Computed values

1. cubic hafnia: LAK energy difference ΔE with respect to the Pca21 phase 73.91 meV/atom